Simulation summary

vdW-DF-cx run on sylvanite AuAgTe4 (remark: the same as without the splitting, since it is a metal in vdW-DF-cx) finished: highest zone-center phonon frequency with LO-TO splitting = 164 cm-1
r2SCAN+D4 run on Ba2CuTeO6 [C2/m] (remark: with HSE06's ε∞) finished: highest zone-center phonon frequency with LO-TO splitting = 728 cm-1
r2SCAN+rVV10, harmonic run on ZrS3 [P2_1/m, No. 11] finished: highest zone-center phonon frequency with LO-TO splitting = 538 cm-1
HSE06 hybrid DFT run on diamond cubic Sn (remark: the same as without the splitting, since it has no polar mode) finished: highest zone-center phonon frequency with LO-TO splitting = 194 cm-1; vs experiment: zone-centre LO phonon 197 cm⁻¹ (α, 300 K)
PBEsol, harmonic, on the crystal relaxed again in that run on geikielite (TiMgO3) [R-3, No. 148] finished: highest zone-center phonon frequency with LO-TO splitting = 794 cm-1
DFT (PBE) run on WAg2O4 [Pnn2, No. 34] finished: highest zone-center phonon frequency with LO-TO splitting = 859 cm-1
HSE06 hybrid DFT run on gamma-CuI [F-43m, No. 216] finished: highest zone-center phonon frequency with LO-TO splitting = 141 cm-1, Γ-point LO phonon wavenumber = 141 cm-1; vs experiment: zone-centre LO phonon 147 cm⁻¹ (zinc blende, 190 K, Raman)
PBE0 run on V2AlC MAX phase [P63/mmc] (remark: the same as without the splitting, since it is a metal in PBE0) finished: highest zone-center phonon frequency with LO-TO splitting = 721 cm-1